DFT results

At the DFT-PBEsol level, tetragonal NbAl₃ (space group I4/mmm, tetragonal) (D0₂₂, ideal shear in the (110)[11̄0] system, relaxed (other stresses zero)) (remark: past the first instability in r2SCAN) shows a true shear stress at a shear strain of 19% of 11.5 GPa, a true shear stress at a shear strain of 21% of 11.2 GPa and a true shear stress at a shear strain of 24.5% of 9.34 GPa.

According to HISS, an O₂ molecule at an interstitial site in amorphous InGaZnO with an In:Ga:Zn ratio of 2:1:1 (located by a void, where at net charge 0 it sits as triplet molecular O₂, one end forming a 2.56 Å In–O bond and the other O free of metal bonds) (remark: a learned potential made the glass; not checked against measurements, and a related check on crystals missed; one site in one model) has an effective correlation energy U_eff of 0.44 eV.

According to PBEsol on HSE06 geometries, titanium incorporated on the hafnium sublattice complexed with fluorine incorporated on the oxygen sublattice in ferroelectric orthorhombic HfO₂ (charge -1, spin 1, on the O site with 3 Hf at a mean 2.10 Å, about C1 symmetry, nucleus: O with 3 Hf at 2.10 to 2.16 Å and 1 Ti at 2.19 Å, 2.19 Å from the atom with the most spin) (remark: the electron may be partly the host's own; the sign means little, as η is near 1) has a ¹⁷O quadrupole coupling constant of -0.79 MHz.

At the PBEsol ΔSCF on r2SCAN geometries level, an O atom (bonded to 3 Hf at 1.97 to 2.78 Å; 3.0 Å from the defect's centre; 4.5 Å into the monoclinic HfO2(010) from the electrode's outer plane) at interstitial O (4.1 Å into the monoclinic HfO2(010) from the electrode's outer plane) in a stack of TiN(001)/m-HfO₂(010)/TiN(001) stack (remark: atoms' shifts narrowly missed their lab check; one small model of the interface; the stack has a lower, rebuilt form; includes a wider rearrangement of the stack; atoms move off their sites; the shift's zero is unsure by a few tenths of an eV) shows an O 1s BE shift (zero at the mean line of defect-free monoclinic HfO₂(010), 3–5.5 Å from the metal) of -0.65 eV, an initial-state contribution to the O 1s core-level shift relative to the average line 3 to 5.5 Å from the metal in defect-free monoclinic HfO₂(010) of -0.53 eV and a final-state term of ΔEB(O 1s) relative to the mean EB at 3–5.5 Å from the metal in defect-free monoclinic HfO₂(010) of -0.12 eV.

According to PBEsol on HSE06 geometries, osmium incorporated on the titanium sublattice in antiferrodistortive SrTiO₃ (charge -1, spin 1/2, about C4h symmetry, nucleus: O with 1 Ti at 1.90 Å, 1 Os at 1.99 Å and 2 Sr at 2.70 Å, 1.99 Å from the atom with the most spin, mean of 4 alike) (remark: some of the distortion may be the host's own) has an isotropic part of the ¹⁷O hyperfine tensor of 0.38 MHz, a uniaxial hyperfine constant b of the oxygen-17 nucleus (A∥ = a + 2b) of -7.70 MHz, a ¹⁷O quadrupole coupling constant of -2.92 MHz and a net unpaired spin inside the atomic Voronoi polyhedron of 0.066 electrons.

According to BEEF-vdW on rev-vdW-DF2 geometries, an ordered monolayer of the amine C10H6F17N (R-NH2 → RNH2*, R = 1H,1H,2H,2H-perfluorodecyl) on bare Rh(111) (2.68 molecules per nm², 1 per cell) (remark: this kind of calculation missed its lab check; such changes were mostly too negative) has a work function change upon coating of -1.32 eV.

At the DFT-r2SCAN level, a Zn atom (bonded to 4 O; to 5 O without the defect; 2.23 Å from the defect) at interstitial H (charge +1; as a hydroxyl; nearest metals Zn at 2.2 Å, In at 2.5 Å, In at 2.7 Å, Zn at 2.8 Å and Zn at 2.9 Å) in non-crystalline In-Zn oxide of metal composition In:Zn = 1:2 (remark: such values missed their lab check; a learned potential made the glass) shows a ⁶⁷Zn quadrupolar coupling constant C_Q of -24.7 MHz and a ηQ of 0.87.

According to HSE06 on r2SCAN geometries, an O atom (bonded to 3 Ga; 3.00 Å from the defect) at interstitial H (charge -1; as H on metal; nearest metals Ga at 1.7 Å, Ga at 1.9 Å, Ga at 2.8 Å, Ga at 3.2 Å and Ga at 3.3 Å) in amorphous Ga2O3 (remark: such values missed their lab check; a learned potential made the glass; usually not the lowest form at this charge) has a C_Q (e²qQ/h) of ¹⁷O of 6.02 MHz.

At the r2SCAN+rVV10 level, Ti(NMe2)4 adsorbed on a free monolayer of WS2 (coverage 0.72 per nm², intact) shows a closest nonbonded contact between adsorbate H and surface S of 2.78 angstrom and a largest Ti-N bond length change upon adsorption of -0.015 angstrom.

According to r2SCAN+rVV10//rev-vdW-DF2, the reaction Ir(C2H4)2(Cp)* → Ir(C2H4)(Cp)* + C2H4* on Ir(211) (remark: the same calculation in rev-vdW-DF2 missed its lab check; it probably has a faster way to split; only an estimate, as no saddle converged; further bonds break past the saddle) has a transition-state energy relative to the gas-phase reactant of -5.36 eV.

According to ωB97X-D3(BJ), the reactant complex of the gas-phase reaction RuCp2 + Si(NH2)(OSiH3)3 → Ru(NH2)Cp + Si(OSiH3)3(cyclo[CHCHCHCHCH]) (singlet; second reactant: a molecular model of an amino group on oxide; surface modeled: silicon oxynitride) has a S_rel (298 K, 1 bar, separated reactants as zero) of -176.6 J/(mol K) and a Σq_Hirshfeld (atoms of reactant 1) of 0.04 e.

At the r2SCAN+rVV10 level, Pca2₁ ZrO₂ (+1% biaxial strain relative to the polar phase's (101) plane, lowest-energy orientation for this phase) shows a Q_Bader(Zr), mean of 2.69 e and a Q_Bader(O), mean of -1.35 e.